{"formula": "Ta2O5", "sg": "Pmmn, no. 59", "observed": "Ta2O5 (phase not stated): density 8.2 g/cm³ (printed as specific gravity)", "xc": "DFT-LDA", "mass per unit volume [g cm⁻³]": 7.706, "mean nearest-neighbor separation [Å]": 1.925, "length of lattice vector a [Å]": 3.821, "lattice parameter b [Å]": 12.95, "c lattice constant [Å]": 3.848, "shortest interatomic distance involving Ta [Å]": 1.895}
{"formula": "TaAs2", "sg": "I4/mmm, no. 139", "observed": "TaAs2 (NbAs2 type, C2/m): density 10.34 g/cm³ (X-ray density, X-ray diffraction)", "xc": "DFT (PBE)", "mass per unit volume [g cm⁻³]": 10.81, "mean nearest-neighbor separation [Å]": 2.783, "length of lattice vector a [Å]": 3.439, "c lattice constant [Å]": 8.592, "avg. NN distance at the As site (10 neighbors) [Å]": 2.836}
{"formula": "SnSi2O6", "sg": "C2", "xc": "r2SCAN meta-GGA", "mass per unit volume [g cm⁻³]": 3.558, "mean nearest-neighbor separation [Å]": 1.653, "length of lattice vector a [Å]": 9.219, "lattice parameter b [Å]": 4.839, "c lattice constant [Å]": 5.668, "β angle of the conventional unit cell [degrees]": 90.58}
{"formula": "LaZnSbSe", "sg": "P4/nmm", "xc": "DFT (PBE)", "mass per unit volume [g cm⁻³]": 6.321, "mean nearest-neighbor separation [Å]": 2.871, "length of lattice vector a [Å]": 4.916, "c lattice constant [Å]": 8.804, "avg. NN distance at the Se site (4 neighbors) [Å]": 2.958}
{"formula": "C", "sg": "Fd-3m", "case": "-2% uniaxial strain along [001]", "observed": "unstrained C (cubic, Fd-3m): density 3.51 g/cm³", "xc": "DFT (PBE)", "mass per unit volume [g cm⁻³]": 3.560, "mean nearest-neighbor separation [Å]": 1.538, "shortest C–neighbor distance in the first coordination shell [Å]": 1.538, "maximum distance from C to its first-shell neighbors [Å]": 1.538, "mean lateral strain ε_lat [%]": 0.235}
{"formula": "Ga3InAs4", "sg": "Cm", "xc": "DFT (PBE)", "mass per unit volume [g cm⁻³]": 5.149, "mean nearest-neighbor separation [Å]": 2.510, "length of lattice vector a [Å]": 15.37, "lattice parameter b [Å]": 4.126, "c lattice constant [Å]": 7.160, "β angle of the conventional unit cell [degrees]": 117.6}
{"formula": "Li2PdAu", "sg": "Fm-3m, no. 225", "xc": "DFT-LDA", "mass per unit volume [g cm⁻³]": 10.36, "mean nearest-neighbor separation [Å]": 2.547, "length of lattice vector a [Å]": 5.881, "avg. NN distance at the Au site (8 neighbors) [Å]": 2.547}
{"formula": "LiSb2", "sg": "Pa-3, no. 205", "xc": "DFT (PBE)", "mass per unit volume [g cm⁻³]": 5.715, "mean nearest-neighbor separation [Å]": 2.739, "length of lattice vector a [Å]": 6.627, "avg. NN distance at the Li site (6 neighbors) [Å]": 2.739}